{"formula": "triclinic CsHg", "sg": "P-1", "xc": "optB88-vdW", "formation energy [eV/atom]": -0.28}
{"formula": "orthorhombic SrCo2Ga5", "sg": "Immm", "xc": "PET-OMat-S (machine-learned potential)", "formation energy [eV/atom]": -0.33}
{"formula": "CrFe2Pd", "sg": "Fm-3m", "xc": "RPA@PBEsol", "remark": "not the ground state; doubtful: it includes the strain energy of another functional's geometry", "formation energy [eV/atom]": 0.16}
{"formula": "PbHfS3", "sg": "R-3", "xc": "vdW-DF2", "remark": "doubtful: it includes the strain energy of another functional's geometry", "formation energy [eV/atom]": -1.35}
{"formula": "orthorhombic V3Ni2GeSi4", "sg": "Amm2", "xc": "PBEsol", "formation energy [eV/atom]": -0.39}
{"formula": "tetragonal vanadium monoxide", "sg": "I-4m2", "xc": "PBEsol", "formation energy [eV/atom]": -1.65, "experiment": "VO (face-centred cubic, Fm-3m): formation enthalpy = -431.8 kJ/mol (298 K)"}
{"formula": "hexagonal ZrPtSi", "sg": "P-62m", "xc": "SevenNet-l3i5 (machine-learned potential)", "formation energy [eV/atom]": -1.13}
{"formula": "Pb2ZnS3", "sg": "Immm", "xc": "PBEsol", "formation energy [eV/atom]": -0.49}
{"formula": "T′-La2CuO4", "sg": "I4/mmm", "xc": "r²SCAN-L", "formation energy [eV/atom]": -2.85}
{"formula": "HfSnSi4CGe5", "sg": "R3", "xc": "optB86b-vdW", "remark": "doubtful: it includes the strain energy of another functional's geometry", "formation energy [eV/atom]": 0.30}
{"formula": "rhombohedral RuNi2AgCu4", "sg": "R-3m", "xc": "SevenNet-0 (machine-learned potential)", "formation energy [eV/atom]": 0.20}
{"formula": "trigonal Cu4Pd3Sn3", "sg": "P3m1", "xc": "LAK", "remark": "doubtful: it includes the strain energy of another functional's geometry", "formation energy [eV/atom]": 0.09}
{"formula": "tetragonal ordered In0.5Al0.5Se", "sg": "P4/mmm", "xc": "LDA", "remark": "doubtful: it includes the strain energy of another functional's geometry", "formation energy [eV/atom]": -0.41}
{"formula": "triclinic PdPtNi2Si4", "sg": "P1", "case": "P1-type order, 33% pairs of dissimilar atoms", "xc": "MACE-MPA-0 (machine-learned potential)", "formation energy [eV/atom]": -0.56}
{"formula": "Ba2AgNiSb2", "sg": "P-6m2", "xc": "r2SCAN", "formation energy [eV/atom]": -0.77}
{"formula": "In3BN4", "sg": "Imm2", "xc": "PET-OMat-S (machine-learned potential)", "formation energy [eV/atom]": 0.17}
{"formula": "trigonal Hg7Ag2", "sg": "P-31m", "xc": "rSCAN", "remark": "doubtful: it includes the strain energy of another functional's geometry", "formation energy [eV/atom]": 0.09}
{"formula": "Cs4RbKBi2", "sg": "P-62m", "xc": "r2SCAN", "formation energy [eV/atom]": -0.51}
{"formula": "monoclinic HfMo2Se4Te2", "sg": "Cm", "xc": "r2SCAN", "remark": "doubtful: it includes the strain energy of another functional's geometry", "formation energy [eV/atom]": -0.71}
{"formula": "monoclinic WTaMoNi5", "sg": "Cm", "xc": "PET-OMat-S (machine-learned potential)", "formation energy [eV/atom]": -0.04}
{"formula": "tetragonal Mo3B2", "sg": "P4/mbm", "xc": "HSE06", "remark": "doubtful: it includes the strain energy of another functional's geometry", "formation energy [eV/atom]": -0.41}
{"formula": "hexagonal Ti6CuTeSe", "sg": "P-6", "xc": "SevenNet-l3i5 (machine-learned potential)", "formation energy [eV/atom]": -0.49}
{"formula": "tetragonal calcium peroxide", "sg": "I41/amd", "xc": "r2SCAN", "formation energy [eV/atom]": -1.32, "experiment": "CaO2 (I4/mmm): formation enthalpy = -157.5 kcal/mol, or -2.277 eV/atom"}
{"formula": "tetragonal Cs2MgPbP2", "sg": "P-4m2", "xc": "PET-OMat-S (machine-learned potential)", "formation energy [eV/atom]": -0.34}